First-principles data

When Zn7S4TeSe2 (Cm) is calculated with hybrid DFT (HSE06), the Zn-site bond length averaged over the 4 nearest neighbours is 2.430 Å.